DFT results

TaZn (space group P4/mmm); GGA-PBEsol; second-order elastic constant C13: 131.0 GPa; second-order elastic constant C33: 219.7 GPa; second-order elastic constant C44: 135.2 GPa; unscreened plasma energy averaged over polarisation directions: 5.943 eV; unscreened plasma energy in the basal plane: 6.776 eV; ⟨ρλ⟩ (orientational average): 10.23 10⁻¹⁶ Ω m²
Ba3Bi2Se6 (space group R-3m); rVV10; second-order elastic constant C13: 29.80 GPa; second-order elastic constant C33: 53.91 GPa; second-order elastic constant C44: 29.46 GPa; Hill-averaged Poisson ratio: 0.277
Mg2ZrIn (space group P4/mmm); GGA-PBEsol; second-order elastic constant C13: 39.71 GPa; second-order elastic constant C33: 116.8 GPa; second-order elastic constant C44: 58.04 GPa; unscreened plasma energy averaged over polarisation directions: 3.931 eV; unscreened plasma energy in the basal plane: 3.969 eV; unscreened plasma frequency along c: 3.854 eV
SnGe2SeTe2 (space group P3m1); rVV10; second-order elastic constant C13: 21.82 GPa; second-order elastic constant C33: 36.69 GPa; second-order elastic constant C44: 23.09 GPa; Hill-averaged Poisson ratio: 0.248